ZrPdSi [Pnma], Hf_Zr, 1 in 8
functional: PET-OMat-S+D3(BJ) (machine-learned potential)
substitution energy: 0.21 eV

CaCuSb [P6₃/mmc], Te_Sb, 1 in 8
functional: DFT-HSE06
remark: doubtful: it includes the strain energy of another functional's geometry
substitution energy: 0.24 eV

CeH2P2O6, Ta substituting for Ce in a sheet, 1 in 4
functional: DFT-PBEsol
substitution energy: 0.93 eV

YScAgZn [F-43m], Hg substituting for Zn, 1 in 8
functional: PET-OMat-S (machine-learned potential)
substitution energy: -0.27 eV